Compound; Theory; Remark; Migration barrier of the Cu vacancy [eV]; Migration barrier of the Cu self-interstitial [eV]
Cu self-diffusion in bulk fcc Cu; DFT (PBEsol); the same calculation in r2SCAN missed its lab check; 0.81; 0.14